DFT results

PET-OMat-S (machine-learned potential) predicts that Co₃SeSn₂Te (space group R3m) (biaxial ε∥ = -4.5%, (10-10) plane) has an energy relative to the unstrained cell of 40.30 meV/atom and a mean in-plane stress, positive in tension of -8.758 GPa.